Calculated properties

When CuCo₃Nb₂ (010) (Ama2) (12.3 Å thick film) is calculated with GGA-PBEsol, the net magnetization is 0.1 μB/atom.